Simulation summary

| Crystal | System | Functional | Remark | Lowest-formation-energy charge state, EF at VBM of β-Ga2O3 [e] | Equilibrium charge state for EF at EC of β-Ga2O3 [e] |
|---|---|---|---|---|---|
| interstitial H defect near the a-SiO2/β-Ga2O3 interface with (-201) orientation | 1.6 Å into the amorphous SiO2 from interface 2, bonded to 1 O at charge +1, bonded to 1 Ga at charge -1 | r²SCAN | one site in one model; shallow levels aren't counted; its depth differs with its charge | 1 | -1 |
| N on O's site with added H near the interface of amorphous Al2O3 on β-Ga2O3(-201) | 1.1 Å into the β-Ga2O3 from interface 1 | r²SCAN | one site in one model; shallow levels aren't counted; the passivant doesn't stay bonded at the defect; includes a wider rearrangement of the stack | 2 | 0.00 |